First-principles data

We ran HSE06 at r2SCAN's lattice on the B-vacancy pair (B(Al)–v(N)) in 2H-aluminium nitride (q = +1, point group Cs) and found that its mean separation of the defect's boron atom from 3 neighbouring nitrogen atoms is 1.529 Å.

We ran PBEsol at r2SCAN's lattice on the B-vacancy pair (B(Ga)–v(N)) in wurtzite gallium mononitride [P63mc, no. 186] (q = +3, point group Cs) and found that its mean separation of the defect's boron atom from 3 neighbouring nitrogen atoms is 1.526 Å.